Within rev-vdW-DF2, SiCl$_4$(ads) on C54-TiSi$_2$(111) (Si-term., 5.9 I/nm² preadsorbed) (1.36 nm² surface supercell) (remark: the layer has a lower arrangement that the search missed) is found to have a Bader net charge Q$_{ads}$ of -0.04 e, a Δφ on adsorption of -0.05 eV and an ω$_{max}$ of the adsorbate (harmonic) of 589 cm⁻¹.

Within rev-vdW-DF2, cyclo[CCHCH(O)CHCH] adsorbed on Rh(100) is found to have a Bader net charge Q$_{ads}$ of -0.77 e, a work-function difference between the surface with and without the adsorbate, one adsorbate per 1.16 nm² of -0.55 eV and an ω$_{max}$ of the adsorbate (harmonic) of 3072 cm⁻¹.